Simulation summary

Formula	Symmetry	Case	Functional	Remark	ΔE<sub>sub</sub> [eV]
Hf2InC	R3m	Ti substituting for Hf (site 1 of 2), 1 in 14	HSE06	doubtful: it includes the strain energy of another functional's geometry	0.15
Sr<sub>2</sub>Ca<sub>2</sub>Au	C2/m	Y<sub>Sr</sub> defect, on 1 of 12 sublattice sites	HSE06	doubtful: the cells may differ in a second way, such as a distortion that only some of them made, so their differences needn't come from the stated change	0.38
Ru4Ir	R-3m	Cu substituting for Ir, 1 in 7	r2SCAN	-	0.74
Hf3WAl8	R3m	Sn substituting for Al (site 2 of 4), 1 in 32	r2SCAN	-	1.72
Ti<sub>2</sub>InN MAX phase	-	Ga<sub>In</sub> defect, on 1 of 8 sublattice sites	HSE06	-	-0.44
Sc<sub>6</sub>ZnSnN<sub>8</sub>	P-42m	Y<sub>Sc</sub> defect (site 2 of 3), on 1 of 12 sublattice sites	LDA	doubtful: it includes the strain energy of another functional's geometry	0.59
Ba2BiNbO6	C2/m	Zn substituting for Bi, 1 in 4	PET-OMAD-S+D3(BJ) (machine-learned potential)	-	-0.09
chalcopyrite-type ZnSnSb<sub>2</sub>	-	Re<sub>Zn</sub> defect, on 1 of 8 sublattice sites	r2SCAN+rVV10	doubtful: it includes the strain energy of another functional's geometry	3.15
Ta2CN	P-6m2	S substituting for C, 1 in 8	PET-OMAD-S (machine-learned potential)	-	-1.22
Sr<sub>2</sub>MgZn	R3m	Cu<sub>Mg</sub> defect, on 1 of 7 sublattice sites	rev-vdW-DF2	doubtful: it includes the strain energy of another functional's geometry	-0.24
MgY<sub>6</sub>Ru<sub>5</sub>	C2/m	Pd<sub>Ru</sub> defect (site 3 of 3), on 1 of 10 sublattice sites	r2SCAN+rVV10	doubtful: it includes the strain energy of another functional's geometry	-1.38
C15 TiCo<sub>2</sub>	-	Ga<sub>Ti</sub> defect, on 1 of 8 sublattice sites	SevenNet-0 (machine-learned potential)	-	0.82
Sc3NbO	R-3m	Sn substituting for Nb, 1 in 7	PBEsol	-	-3.15
InGaAs2	Pmm2	Bi substituting for As (next to 3 Ga and 1 In), 1 in 12	rVV10	doubtful: it includes the strain energy of another functional's geometry	0.84
Ag<sub>2</sub>HgGeSe<sub>3</sub>Te	Cm	Cd<sub>Ag</sub> defect, on 1 of 8 sublattice sites	PBEsol	doubtful	-0.61
Sc<sub>6</sub>MoAs<sub>2</sub>	P-62m	Mn<sub>Sc</sub> defect (12-fold site), on 1 of 18 sublattice sites	r2SCAN	-	0.64
IrBi3O7	Cmcm, No. 63	Se-for-Bi substitution (4-fold site), 1 in every 12 substituted	HSE06	doubtful: it includes the strain energy of another functional's geometry	3.28
indium gallium aluminum phosphide InGaAl2P4	P2221	point defect Se(P) (next to 4 Al), 1 in every 16 substituted	PBEsol	-	0.53
SnZrNb<sub>2</sub>S<sub>8</sub>	P3m1	Cu<sub>Sn</sub> defect, on 1 of 4 sublattice sites	rev-vdW-DF2	doubtful: it includes the strain energy of another functional's geometry	1.85
Nb<sub>5</sub>Te<sub>4</sub>	I4/m	Cd<sub>Nb</sub> defect (12-fold site), on 1 of 15 sublattice sites	r2SCAN	-	2.31
Nb<sub>5</sub>Se<sub>4</sub>	I4/m	Mo<sub>Nb</sub> defect (7-fold site), on 1 of 15 sublattice sites	PBEsol	-	1.07
L21 Rh<sub>2</sub>NiSn	-	Pt<sub>Ni</sub> defect, on 1 of 8 sublattice sites	PET-OMat-S (machine-learned potential)	-	0.23
Zr<sub>2</sub>Zn<sub>3</sub>In<sub>3</sub>	Pmmm	Mo<sub>Zr</sub> defect, on 1 of 8 sublattice sites	PBEsol	-	2.19
stannite Cu2HgSnTe4	-	Mo_Sn defect, 1 in every 4 substituted	HSE06	doubtful: it includes the strain energy of another functional's geometry	2.27
Ba<sub>4</sub>Ti<sub>3</sub>O<sub>10</sub>	Fmm2	Zr<sub>Ti</sub> defect (site 1 of 2), on 1 of 6 sublattice sites	PBEsol	-	-0.67
Ga<sub>7</sub>P<sub>4</sub>As<sub>3</sub>	Imm2	Pb<sub>Ga</sub> defect (next to 3 As and 1 P), on 1 of 14 sublattice sites	LDA	doubtful: it includes the strain energy of another functional's geometry	1.98
SnGe2	I-4m2	Sb substituting for Ge (next to 4 Sn), 1 in 20	HSE06	-	0.52
Cu<sub>2</sub>MnGeS<sub>4</sub>	I-42m	Hg<sub>Cu</sub> defect, on 1 of 8 sublattice sites	optPBE-vdW	doubtful: it includes the strain energy of another functional's geometry	1.28
WPtAl	I-4m2	Cd<sub>Al</sub> defect (next to 6 Pt and 6 W), on 1 of 8 sublattice sites	PBEsol	-	1.87
Rb<sub>2</sub>SnAs<sub>2</sub>	Ibam	P<sub>As</sub> defect, on 1 of 12 sublattice sites	PBEsol	-	0.12
Hf<sub>3</sub>Zr<sub>3</sub>RhSb<sub>2</sub>	P31m	Ta<sub>Hf</sub> defect, on 1 of 9 sublattice sites	PET-OMat-S (machine-learned potential)	-	0.69
Hf<sub>3</sub>Zr<sub>9</sub>O<sub>4</sub>	R32	P<sub>O</sub> defect (next to 3 Hf and 3 Zr), on 1 of 8 sublattice sites	PBEsol	-	3.80